trigonal HfZrTaS6 (space group P312, no. 149), neutral Zr self-interstitial (Zr_i), 27 atoms per supercell, pure elements as reference by rVV10 -> E_form -1.75 eV
hexagonal Ba5Sb3 (space group P63/mcm, no. 193), neutral Sb monovacancy (V_Sb), Sb-rich limit, 32-atom supercell by MS0 (remark: doubtful: it includes the strain energy of another functional's geometry) -> E_form 3.31 eV
hexagonal Ba2IrO6 (space group P63mc, no. 186), neutral Ba monovacancy (V_Ba) (site 1 of 2), 54 atoms per supercell, pure elements as reference by PET-OMAD-S (machine-learned potential) -> E_form 8.37 eV
trigonal ordered In0.75Al0.25P0.5As0.5 (space group P3m1, no. 156), neutral As monovacancy (V_As) (next to 4 In), 32 atoms per supercell, pure elements as reference by r2SCAN (remark: doubtful) -> E_form 2.57 eV
monoclinic ordered Cd0.2Hg0.6Zn0.2Te (space group Cm, no. 8), neutral Hg monovacancy (V_Hg) (site 1 of 3), 30 atoms per supercell, pure elements as reference by mBEEF (remark: doubtful: it includes the strain energy of another functional's geometry) -> E_form 1.77 eV
monoclinic O2I (space group P21/c, no. 14), neutral I monovacancy (V_I) (4-fold site), O-rich limit, 24-atom supercell by HSE06+D3(BJ) (remark: doubtful: it includes the strain energy of another functional's geometry) -> E_form 1.39 eV
orthorhombic Ba6Au2Al (space group Fmmm, no. 69), neutral Au self-interstitial (Au_i), 27 atoms per supercell, pure elements as reference by PBEsol -> E_form -0.82 eV
orthorhombic Rb2AsP2 (space group Fmmm, no. 69), neutral P monovacancy (V_P), 30 atoms per supercell, pure elements as reference by HSE06 -> E_form 1.13 eV
rhombohedral Mn4GeS8 (space group R-3m, no. 166), neutral Mn monovacancy (V_Mn) (site 1 of 2), 26 atoms per supercell, pure elements as reference by r²SCAN+rVV10 -> E_form 1.59 eV
hexagonal Mg2Sc3Pd3 (space group P63/mcm, no. 193), neutral Sc monovacancy (V_Sc), 32 atoms per supercell, pure elements as reference by r²SCAN+SOC (remark: doubtful: it includes the strain energy of another functional's geometry) -> E_form 2.82 eV
monoclinic KMgAgS2 (space group P2/c, no. 13), neutral interstitial Xe atom (Xe_i), 40 atoms per supercell, pure elements as reference by MACE-MPA-0 (machine-learned potential) -> E_form 0.97 eV
Rh3CoAl4 (space group P4/mmm), neutral O interstitial, 32-atom cell, from the pure elements by PBEsol -> E_form 0.67 eV
hexagonal Rh6B2Sn3Bi2 (space group P-62m, no. 189), neutral Bi monovacancy (V_Bi), 26 atoms per supercell, pure elements as reference by r2SCAN -> E_form 1.74 eV
B2 LaIn, neutral La monovacancy (V_La), In-rich limit, 32-atom supercell by HSE06 (remark: doubtful: it includes the strain energy of another functional's geometry) -> E_form 0.92 eV
SrAl12 (space group I4/mmm), neutral Al vacancy (site 3 of 3), 52-atom cell, Al-rich by LDA (remark: doubtful: it includes the strain energy of another functional's geometry) -> E_form 0.58 eV
monoclinic HfTi2SiO8 (space group P2/m, no. 10), neutral Si on the Ti site (Si_Ti), 48 atoms per supercell, pure elements as reference by SevenNet-l3i5 (machine-learned potential) -> E_form 1.81 eV
Ca3STe2 (space group P-3m1), neutral Li interstitial, 24-atom cell, from the pure elements by LDA (remark: doubtful: it includes the strain energy of another functional's geometry) -> E_form 0.22 eV
PbBrI (space group R-3m), neutral Pb interstitial, 24-atom cell, from the pure elements by HSE06+D3(BJ) (remark: doubtful: it includes the strain energy of another functional's geometry) -> E_form 1.70 eV
orthorhombic ordered Mg0.25Cd0.5Hg0.25Te (space group Amm2, no. 38), neutral Mg monovacancy (V_Mg), 32 atoms per supercell, pure elements as reference by HSE06 (remark: doubtful: it includes the strain energy of another functional's geometry) -> E_form 4.41 eV
Y2ZnIn (space group Fm-3m), neutral H interstitial, 32-atom cell, from the pure elements by PET-OMat-S (machine-learned potential) -> E_form 0.02 eV
trigonal HfSn3S6Se2 (space group P3m1, no. 156), neutral Se on the S site (Se_S) (site 5 of 6), 36 atoms per supercell, pure elements as reference by HSE06+D3(BJ) (remark: doubtful: it includes the strain energy of another functional's geometry) -> E_form 0.43 eV
cubic VW3 (space group Fm-3m, no. 225), neutral W on the vanadium site (W_V), W-rich limit, 32-atom supercell by r2SCAN -> E_form -0.12 eV
trigonal Ta2NbWS8 (space group P3m1, no. 156), neutral Nb monovacancy (V_Nb), 48 atoms per supercell, pure elements as reference by rVV10 -> E_form 5.20 eV
RhTeBr, neutral Te monovacancy (V_Te) in a sheet, 36 atoms per supercell, pure elements as reference by PBEsol (remark: doubtful) -> E_form 3.43 eV
rhombohedral Ga8NP7 (space group R3, no. 146), neutral P monovacancy (V_P) (site 3 of 3), 32 atoms per supercell, pure elements as reference by WC (remark: doubtful: it includes the strain energy of another functional's geometry) -> E_form 1.50 eV
tetragonal Ni6In2C (space group P4/mmm, no. 123), neutral Ni monovacancy (V_Ni) (13-fold site), 36 atoms per supercell, pure elements as reference by LDA (remark: doubtful: it includes the strain energy of another functional's geometry) -> E_form 1.37 eV
tetragonal Nb4NiGa (space group P4/mcc, no. 124), neutral Nb monovacancy (V_Nb), 24 atoms per supercell, pure elements as reference by PBEsol -> E_form 3.40 eV
orthorhombic Au5Ag3In6Sn2 (space group Pmm2, no. 25), neutral In on the Ag site (In_Ag) (site 3 of 3), 32 atoms per supercell, pure elements as reference by PET-MAD-S 1.6 (machine-learned potential) -> E_form 0.30 eV
hexagonal ordered SrGa1.5Al0.5 (space group P-6m2, no. 187), neutral Sr monovacancy (V_Sr), 24 atoms per supercell, pure elements as reference by r2SCAN -> E_form 3.48 eV
NbVRu2 (space group P4/mmm), neutral Nb vacancy, 32-atom cell, from the pure elements by BLYP (remark: doubtful: it includes the strain energy of another functional's geometry) -> E_form 1.25 eV
tetragonal La5Ga2Sn (space group I4/mcm, no. 140), neutral La on the Ga site (La_Ga), 32 atoms per supercell, pure elements as reference by PBEsol -> E_form 1.18 eV
triclinic Sr3Zn3Al (space group P-1, no. 2), neutral Zn monovacancy (V_Zn) (next to 1 Al and 1 Zn), 28 atoms per supercell, pure elements as reference by MACE-MPA-0 (machine-learned potential) -> E_form 0.71 eV